rhombohedral InSe(0001)/hexagonal MoTe2(0001) heterostructure, fit 2
functional: r2SCAN+rVV10 with HSE06 band edges
valence band offset (InSe relative to MoTe2): -0.459 eV
conduction band offset (InSe relative to MoTe2): -0.544 eV

orthorhombic MoO3(100)/cubic RbBr(100) heterostructure
functional: r2SCAN+rVV10 with HSE06 band edges
valence band offset (MoO3 relative to RbBr): -2.28 eV
conduction band offset (MoO3 relative to RbBr): -4.43 eV

tetragonal FeGa3(001)/cubic RuTe2(100) heterostructure
functional: r2SCAN+rVV10 with HSE06 band edges
valence band offset (FeGa3 relative to RuTe2): 0.382 eV
conduction band offset (FeGa3 relative to RuTe2): 0.602 eV

tetragonal InGaP2(001) [zincblende (100)]/orthorhombic AgCuS(110) heterostructure, fit 2
functional: r2SCAN+rVV10 with HSE06 band edges
valence band offset (InGaP2 relative to AgCuS): 0.140 eV
conduction band offset (InGaP2 relative to AgCuS): 0.791 eV

orthorhombic MgSiN2(120)/trigonal Li2ZrF6(10-11) heterostructure
functional: r2SCAN+rVV10 with HSE06 band edges
valence band offset (MgSiN2 relative to Li2ZrF6): 5.15 eV
conduction band offset (MgSiN2 relative to Li2ZrF6): 1.75 eV

Cmcm InPO4(011) on I4/mmm Sr4As2O(001)
functional: r2SCAN+rVV10 with HSE06 band edges
valence band offset (InPO4 relative to Sr4As2O): -3.35 eV
conduction band offset (InPO4 relative to Sr4As2O): -0.568 eV

monoclinic As2Te3(201)/cubic CdSe(110) heterostructure
functional: r2SCAN+rVV10 with HSE06 band edges
valence band offset (As2Te3 relative to CdSe): 0.684 eV
conduction band offset (As2Te3 relative to CdSe): -0.0415 eV

cubic AlAs(100)/orthorhombic SrSnO3(010) heterostructure, fit 2
functional: r2SCAN+rVV10 with HSE06 band edges
valence band offset (AlAs relative to SrSnO3): 2.92 eV
conduction band offset (AlAs relative to SrSnO3): 1.33 eV

cubic ScN(100)/trigonal Tm2O2S(0001) heterostructure
functional: r2SCAN+rVV10 with HSE06 band edges
remark: 4f levels left out
valence band offset (ScN relative to Tm2O2S): 1.51 eV
conduction band offset (ScN relative to Tm2O2S): -1.70 eV

tetragonal MgF2(100)/cubic AlP(110) heterostructure
functional: r2SCAN+rVV10 with HSE06 band edges
valence band offset (MgF2 relative to AlP): -5.89 eV
conduction band offset (MgF2 relative to AlP): 1.47 eV

cubic InSb(110)/cubic La2O3(110) heterostructure
functional: r2SCAN+rVV10 with HSE06 band edges
valence band offset (InSb relative to La2O3): 2.03 eV
conduction band offset (InSb relative to La2O3): -2.79 eV

hexagonal perovskite Ba5Ta4O15(0001)/cubic Si(111) heterostructure
functional: r2SCAN+rVV10 with HSE06 band edges
valence band offset (Ba5Ta4O15 relative to Si): -1.55 eV
conduction band offset (Ba5Ta4O15 relative to Si): 1.68 eV

tetragonal InGaAs2(001) [zincblende (100)]/cubic Si(100) heterostructure
functional: r2SCAN+rVV10 with HSE06 band edges
valence band offset (InGaAs2 relative to Si): -0.313 eV
conduction band offset (InGaAs2 relative to Si): -0.869 eV

cubic SrO(100)/orthorhombic SrBi2Ta2O9(100) heterostructure
functional: r2SCAN+rVV10 with HSE06 band edges
valence band offset (SrO relative to SrBi2Ta2O9): 0.793 eV
conduction band offset (SrO relative to SrBi2Ta2O9): 1.83 eV

cubic Xe(110)/high-temperature BaSiO3(001) heterostructure
functional: r2SCAN+rVV10 with HSE06 band edges
valence band offset (Xe relative to BaSiO3): -1.53 eV
conduction band offset (Xe relative to BaSiO3): -1.02 eV

tetragonal AlGaAs2(112) [zincblende (110)]/zircon-type HfSiO4(101) heterostructure
functional: r2SCAN+rVV10 with HSE06 band edges
valence band offset (AlGaAs2 relative to HfSiO4): 3.64 eV
conduction band offset (AlGaAs2 relative to HfSiO4): -1.90 eV

F-43m InSb(111)A on R-3 La4Ti3O12(0001)
functional: r2SCAN+rVV10 with HSE06 band edges
valence band offset (InSb relative to La4Ti3O12): 3.29 eV
conduction band offset (InSb relative to La4Ti3O12): -1.12 eV

β-BiF3(100)/cubic InP(111)B heterostructure
functional: r2SCAN+rVV10 with HSE06 band edges
valence band offset (BiF3 relative to InP): -3.85 eV

orthorhombic perovskite BaTiO3(100)/tetragonal LaCuOS(001) heterostructure
functional: r2SCAN+rVV10 with HSE06 band edges
valence band offset (BaTiO3 relative to LaCuOS): -2.02 eV
conduction band offset (BaTiO3 relative to LaCuOS): -1.36 eV

CrVO4-type InVO4(010)/cubic Si(111) heterostructure
functional: r2SCAN+rVV10 with HSE06 band edges
valence band offset (InVO4 relative to Si): -2.50 eV
conduction band offset (InVO4 relative to Si): 1.03 eV

orthorhombic Pb3O4(100)/cubic Ge(110) heterostructure
functional: r2SCAN+rVV10 with HSE06 band edges
valence band offset (Pb3O4 relative to Ge): -1.38 eV
conduction band offset (Pb3O4 relative to Ge): -0.304 eV

cubic BAs(111)A/zircon-type HfSiO4(100) heterostructure, fit 2
functional: r2SCAN+rVV10 with HSE06 band edges
valence band offset (BAs relative to HfSiO4): 4.80 eV
conduction band offset (BAs relative to HfSiO4): -0.738 eV

Fm-3m CsF(100) on F-43m ZnTe(100)
functional: r2SCAN+rVV10 with HSE06 band edges
valence band offset (CsF relative to ZnTe): -4.12 eV
conduction band offset (CsF relative to ZnTe): 1.19 eV

Pnma CaSc2O4(001) on P42/mnm SnO2(100)
functional: r2SCAN+rVV10 with HSE06 band edges
valence band offset (CaSc2O4 relative to SnO2): 1.34 eV
conduction band offset (CaSc2O4 relative to SnO2): 3.68 eV

trigonal MgAl2C2(10-11)/cubic ZnS(110) heterostructure
functional: r2SCAN+rVV10 with HSE06 band edges
valence band offset (MgAl2C2 relative to ZnS): 1.75 eV
conduction band offset (MgAl2C2 relative to ZnS): 0.871 eV

γ-Sr2GeSe4(010)/K2NiF4-type Ba2ZrS4(001) heterostructure
functional: r2SCAN+rVV10 with HSE06 band edges
valence band offset (Sr2GeSe4 relative to Ba2ZrS4): -0.104 eV
conduction band offset (Sr2GeSe4 relative to Ba2ZrS4): 1.17 eV

monoclinic MgGeO3(11-1)/ε-GaSe(0001) heterostructure
functional: r2SCAN+rVV10 with HSE06 band edges
valence band offset (MgGeO3 relative to GaSe): -2.67 eV
conduction band offset (MgGeO3 relative to GaSe): 0.139 eV

cubic K2Se(111)/rhombohedral In6WO12(0001) heterostructure
functional: r2SCAN+rVV10 with HSE06 band edges
valence band offset (K2Se relative to In6WO12): 1.93 eV
conduction band offset (K2Se relative to In6WO12): 1.17 eV

orthorhombic K2PtS2(013)/trigonal GeO2(10-10) heterostructure
functional: r2SCAN+rVV10 with HSE06 band edges
valence band offset (K2PtS2 relative to GeO2): 3.58 eV
conduction band offset (K2PtS2 relative to GeO2): 0.549 eV

rhombohedral KNdTe2(10-11)/hexagonal BN(0001) heterostructure, fit 2
functional: r2SCAN+rVV10 with HSE06 band edges
remark: 4f levels left out
valence band offset (KNdTe2 relative to BN): 2.21 eV
conduction band offset (KNdTe2 relative to BN): -1.72 eV

P-4m2 AlInP2(100) [zincblende (110)] on R3m BaTiO3(11-20)
functional: r2SCAN+rVV10 with HSE06 band edges
valence band offset (AlInP2 relative to BaTiO3): 3.44 eV
conduction band offset (AlInP2 relative to BaTiO3): 1.96 eV

cubic RbCl(110)/B2 TlCl(110) heterostructure
functional: r2SCAN+rVV10 with HSE06 band edges
valence band offset (RbCl relative to TlCl): -1.71 eV
conduction band offset (RbCl relative to TlCl): 2.32 eV